First-principles data

Y2AuAl (space group P4/mmm) by DFT (r2SCAN) => ΔHf -0.64 eV per atom
PbGe3S4 (space group No. 6) by r2SCAN+rVV10 => ΔHf -0.36 eV per atom